DFT results

InAl₂PtSr₃Si₂ (Amm2) / DFT-r2SCAN / density of states within about 0.2 eV of the Fermi energy: 0.416 states/eV per atom
RuNiSrGe₂ (I-4m2), under biaxial strain of +1.6% in the (100) plane / vdW-DF-cx / density of states within about 0.2 eV of the Fermi energy: 0.377 states/eV per atom
Ca2Ir3As4 (P4mm), +0.75% uniaxial strain along [001] / TM (remark: doubtful) / density of states within about 0.2 eV of the Fermi energy: 0.405 states/eV per atom
ZnAgZr (P-62m) / DFT-r2SCAN / density of states within about 0.2 eV of the Fermi energy: 0.757 states/eV per atom / shear modulus (VRH average): 31.35 GPa / VRH Young's modulus: 86.29 GPa / elastic constant C11: 147.0 GPa / elastic constant C12: 97.82 GPa / elastic constant C13: 100.9 GPa
FeV (P4/nmm) / DFT (LDA) / density of states within about 0.2 eV of the Fermi energy: 0.713 states/eV per atom / Fermi velocity averaged over the Fermi surface: 3.011 10⁵ m/s / spin polarization around the Fermi energy: 9.72 % / largest on-site spin moment: 1.794 μB; vs expt.: FeV (CsCl type, ordered, Pm-3m): ordered moment 1.14 μB (for Fe, approximate, derived from sublattice moments of 80% ordered sample)
Hf₂TiZr₃Ge₄ (Amm2) / DFT-r2SCAN / density of states within about 0.2 eV of the Fermi energy: 0.733 states/eV per atom
Zr₅Sc (Cm), at a pressure of 1 GPa / DFT-r2SCAN / density of states within about 0.2 eV of the Fermi energy: 0.708 states/eV per atom
AlCuAgPt (Pmmm), under biaxial strain of +0.8% in the (001) plane / DFT-r2SCAN / density of states within about 0.2 eV of the Fermi energy: 0.342 states/eV per atom / Fermi velocity averaged over the Fermi surface: 7.740 10⁵ m/s / energy difference ΔE with respect to the unstrained lattice: 1.261 meV/atom / ⟨σ∥⟩ (tension positive): 1.809 GPa
Ni₃Sr₄As (Pmm2), constrained to the Sr₄Ni₃P lattice / DFT-HSE06 / density of states within about 0.2 eV of the Fermi energy: 0.388 states/eV per atom
Pt5CuP (P4/mmm) / DFT-HSE06 / density of states within about 0.2 eV of the Fermi energy: 0.502 states/eV per atom
Au₄MgCa (F-43m) / DFT (LDA) / density of states within about 0.2 eV of the Fermi energy: 0.542 states/eV per atom
Nb₅Se₄ (I4/m) / r²SCAN+SOC / density of states within about 0.2 eV of the Fermi energy: 0.514 states/eV per atom
In₄Au₂LuY (Amm2) / SG4 / density of states within about 0.2 eV of the Fermi energy: 0.414 states/eV per atom
Ni₂Y₂CGe₂ (C2/m), at a pressure of 12 GPa / DFT-PBEsol / density of states within about 0.2 eV of the Fermi energy: 0.714 states/eV per atom
Cu3Ti (Pmmn) / DFT-HSE06 / density of states within about 0.2 eV of the Fermi energy: 0.510 states/eV per atom
IrTa₇ (Pm-3) / OFR2 / density of states within about 0.2 eV of the Fermi energy: 0.842 states/eV per atom
CoV₅Ge₂ (P-4m2), constrained to the V₅CoSi₂ lattice / DFT (LDA) / density of states within about 0.2 eV of the Fermi energy: 0.765 states/eV per atom
Ni₃PdS₄ (P-43m) / WC / density of states within about 0.2 eV of the Fermi energy: 0.910 states/eV per atom
Cu₆Ni (C2/m) / DFT-r2SCAN / density of states within about 0.2 eV of the Fermi energy: 0.405 states/eV per atom
Ga₅FeZr (P4/mmm) / WC / density of states within about 0.2 eV of the Fermi energy: 0.362 states/eV per atom
SeTe (C2/m) / DFT (LDA) / density of states within about 0.2 eV of the Fermi energy: 0.303 states/eV per atom / Fermi velocity averaged over the Fermi surface: 7.810 10⁵ m/s
Ni₄Ir (Immm) / vdW-DF2 / density of states within about 0.2 eV of the Fermi energy: 1.869 states/eV per atom / spin polarization around the Fermi energy: -31.29 % / largest on-site spin moment: 0.621 μB
AlCo₄Mn₃ (Cmmm), +2.25% biaxial (001) strain at constant perpendicular cell length / GAM / density of states within about 0.2 eV of the Fermi energy: 1.181 states/eV per atom / spin polarization around the Fermi energy: -33.00 % / largest on-site spin moment: 3.189 μB
Ag, under biaxial strain of +0.75% in the (111) plane / MS-PBEl / density of states within about 0.2 eV of the Fermi energy: 0.264 states/eV per atom / Fermi velocity averaged over the Fermi surface: 14.30 10⁵ m/s
NbRu2Ni (P4/mmm), -1.2% biaxial strain in the (100) plane / DFT-PBEsol / density of states within about 0.2 eV of the Fermi energy: 0.816 states/eV per atom / Fermi velocity averaged over the Fermi surface: 4.335 10⁵ m/s / energy difference ΔE with respect to the unstrained lattice: 5.595 meV/atom / ⟨σ∥⟩ (tension positive): -5.458 GPa
Cu₇Ni₃ (C2/m) / vdW-DF / density of states within about 0.2 eV of the Fermi energy: 0.573 states/eV per atom
La₃O (P6₃22), constrained to the Y₃O lattice / optPBE-vdW / density of states within about 0.2 eV of the Fermi energy: 1.178 states/eV per atom
Pt₅Rh₂ (C2/m), +2% strain along the [100] axis, no transverse cell relaxation / DFT-PBEsol / density of states within about 0.2 eV of the Fermi energy: 1.863 states/eV per atom / energy difference ΔE with respect to the unstrained lattice: 6.976 meV/atom / σ (uniaxial, tension positive): 7.451 GPa
W₂TiHfSi₂ (Amm2) / DFT-HSE06 / density of states within about 0.2 eV of the Fermi energy: 0.344 states/eV per atom
Al₄Pd₂Sc₃ (P-6) / HISS+SOC / density of states within about 0.2 eV of the Fermi energy: 0.236 states/eV per atom
NbMoS4, sheet / DFT-PBEsol / density of states within about 0.2 eV of the Fermi energy: 0.523 states/eV per atom
Al₃PtCo₄ (P4mm) / WC / density of states within about 0.2 eV of the Fermi energy: 0.577 states/eV per atom / spin polarization around the Fermi energy: -27.57 % / largest on-site spin moment: 1.770 μB